Simulation summary

HISS gives a (100) thin film of Pt2Al intermetallic (thickness ≈ 11 Å, Ir substituted for the outermost Pt) a N(E) within ~0.2 eV of EF of 0.372 states/eV per atom.
GGA-PBEsol predicts that the (100) facet of U2Co2Al intermetallic (space group P4/mbm) (3.5 Å thick film) has a vacuum work function of 3.49 eV.
r²SCAN gives the (10-10) facet of YNi2In intermetallic (space group P63/mmc) (3.8 Å thick film) a vacuum work function of 3.15 eV.
MACE-MPA-0 (machine-learned potential) predicts that Fe6PdNi5 intermetallic (space group Cmmm) (remark: without LO-TO splitting) has a highest Γ-point phonon frequency of 244 cm⁻¹.